Simulation summary

PET-MAD, on structures that it relaxed and DFT didn't gives the (001) surface of LaMn2Si2 [I4/mmm] (remark: on the La side of (001), nearest to Mn and Si) a machine-learned force field (MLFF) energy of side-by-side N2 dissociation products at MLFF-optimized geometries of -1.79 eV.
PET-MAD, on structures that it relaxed and DFT didn't gives La2RhCuAs2(10-12) [P-6m2, #187] (remark: on the CuAs side of (10−12), nearest to As and Cu) a machine-learned force field (MLFF) energy of side-by-side N2 dissociation products at MLFF-optimized geometries of 0.08 eV.